Computed values

MgAgInSeS2 (Cm) by PET-OMat-S (machine-learned potential) -> B$_{0}$ 48 GPa
Ti$_{2}$PtSe$_{6}$ (P$\bar{3}$1m, trigonal) by r2SCAN+rVV10 -> B$_{0}$ 34 GPa
LaPdSi (P63/mmc) by PBEsol -> B$_{0}$ 99 GPa
BaTi4S8 (R-3m) by PBEsol -> B$_{0}$ 46 GPa
ScPdGa (P-6m2) by MACE-MPA-0 (machine-learned potential) -> B$_{0}$ 93 GPa
K$_{2}$TlCl$_{3}$ (Immm, orthorhombic) by HSE06 -> B$_{0}$ 18 GPa
Nb$_{2}$MoGe$_{6}$ (C222, orthorhombic) by PET-OMat-S (machine-learned potential) -> B$_{0}$ 144 GPa
Sr$_{2}$Sn$_{2}$ZnCdSb$_{4}$ (Cm, monoclinic) by PET-OMat-S (machine-learned potential) -> B$_{0}$ 34 GPa
Sc$_{2}$WBiO$_{8}$ (Cmmm, orthorhombic) by MACE-MPA-0 (machine-learned potential) -> B$_{0}$ 150 GPa
Sc$_{2}$Pd$_{2}$Ge$_{3}$ (Cmcm, orthorhombic) by PET-MAD-S 1.6 (machine-learned potential) -> B$_{0}$ 109 GPa
Mg$_{2}$Pd$_{2}$Ag$_{9}$Au$_{3}$ (Amm2, orthorhombic) by EAM (force field) -> B$_{0}$ 101 GPa
MgMo$_{4}$Ir$_{5}$ (P4/mmm, tetragonal) by PBEsol -> B$_{0}$ 274 GPa